Calculations on the reaction HCOOH* → HCOO* + H* on Ru(10-15) precovered with 1.2 dmbd per nm² (1.69 nm² cell, dmbd: 2,3-dimethylbutadiene) with harmonic transition-state theory on rev-vdW-DF2 (remark: this method missed its lab check on clean surfaces' barriers; an adsorbed state may be short-lived) yield a log10 of the forward rate constant in s⁻¹ (200 °C) of 10.6, a log10 of the forward rate constant in s⁻¹ (300 °C) of 11.2 and a log10 of the forward rate constant in s⁻¹ (400 °C) of 11.7.
With LAK with a full core hole on r²SCAN geometries, we obtain for an O atom (neighbours Ga at 1.89 Å (which has 4 O), Zn at 1.97 Å (3 O), Zn at 2.06 Å (4 O), Zn at 2.28 Å (5 O); 2.22 Å from the defect) at an O vacancy (charge +2; the missing O was bonded to 4 Zn; nearest metals Zn at 2.1 Å, Zn at 2.4 Å, Zn at 2.6 Å, Zn at 3.0 Å and Ga at 3.2 Å) in amorphous Ga-Zn oxide (Ga:Zn = 1:5) (1 eV broadening, energy scale calibrated to ZnO's measured peak) (remark: not checked against measurements; a learned potential made the glass; includes a lasting rearrangement of the glass) a peak cross-section of the O K-edge absorption (1st of 5 peaks) of 1.14 Mb, a peak cross-section of the O K-edge absorption (2nd of 5 peaks) of 1.05 Mb, a peak cross-section of the O K-edge absorption (3rd of 5 peaks) of 0.76 Mb, a peak cross-section of the O K-edge absorption (4th of 5 peaks) of 0.42 Mb and a peak cross-section of the O K-edge absorption (5th of 5 peaks) of 0.46 Mb.
Calculations on one impact of a neutral 50 eV Ar atom on dimerized Si(100) (2×1) with a single Br chemisorbed on every dimer atom (75° off-normal incidence, trajectory 1.18 Å from Br sitting 2.1 Å above the top and 0.66 Å from Br sitting 2.1 Å above the top, 0 K substrate, depths referenced to the uppermost host atom, positive downward, negative above it) with r²SCAN molecular dynamics (remark: one trajectory, not a mean) yield a kinetic energy of the projectile (at 164.8 fs) of 45.95 eV.
With DD-PBE0 on HSE06 geometries, we obtain for a defect pair of aluminum-site magnesium and aluminum-site germanium (Mg_Al–Ge_Al) in sapphire (Al₂O₃) (q = +1, S = 1/2, approximately C1 symmetry) (remark: HSE06, which gave the structure, may spread the hole too far) a net spin on all the Al atoms of -0.02 electrons, a net spin on all the Ge atoms of 0.00 electrons, a net spin on all the Mg atoms of 0.00 electrons and a net spin on all the O atoms of 1.01 electrons.
With ωB97X-D3(BJ), we obtain for the reactant complex of the gas-phase abstraction MoO2Cl2 + GeH3 → MoO2Cl + GeH3Cl (doublet) a Mo-Cl distance (bond that the reaction breaks) of 2.31 Å, a Mo-Cl Mayer bond order (bond that the reaction breaks) of 0.94, a Ge-Cl distance (bond that the reaction forms) of 3.00 Å and a Ge-Cl Mayer bond order (bond that the reaction forms) of 0.09.
Calculations on an O atom (bonded to 2 In and 1 Zn; 2.78 Å from the defect) at an O vacancy holding two H (charge 0; as two H on metals; the missing O was bonded to 1 In and 2 Ga; nearest metals Ga at 2.0 Å, Ga at 2.2 Å, In at 2.7 Å, In at 3.4 Å and In at 3.6 Å) in amorphous multicomponent oxide with In, Ga and Zn cations in a mole ratio of 3:1:1 with LAK on r²SCAN geometries (remark: such values missed their lab check; a learned potential made the glass) yield a quadrupole coupling C_Q of ¹⁷O of 5.24 MHz.
Calculations on Ge on Si's site at the C core of the 90° Shockley partial in CSi [F4̄3m] (Burgers vector 1/6⟨112⟩, line along ⟨110⟩, glide plane (111), core structure: glide set, with the double-period reconstruction, one defect per 12.3 Å of line) with HSE06 on r²SCAN geometries (remark: the same calculation in r2SCAN missed its lab check in Si) yield a binding energy to the dislocation (positive if they attract, Fermi level 0.55 eV above the valence band) of 0.29 eV and a binding energy to the dislocation (positive if they attract, Fermi level 2.23 eV above the valence band) of 0.29 eV.
With r2SCAN meta-GGA, we obtain for an O atom (bonded to 2 In and 2 Ga; 2.88 Å from the defect) at interstitial H (charge +1; as a hydroxyl; nearest metals In at 2.5 Å, In at 2.6 Å, In at 2.6 Å, In at 2.7 Å and Ga at 2.8 Å) in amorphous In-Ga-Zn oxide (In:Ga:Zn = 4:1:1) (remark: not checked against measurements; a learned potential made the glass; without the cell's charged background, about 0.2 eV higher per unit of positive charge; with the core hole its sign may differ) an initial-state O 1s binding-energy shift (relative to its element's mean in the defect-free film) of 0.39 eV and an initial-state O 1s binding-energy shift (relative to the same atom without the defect) of -0.01 eV.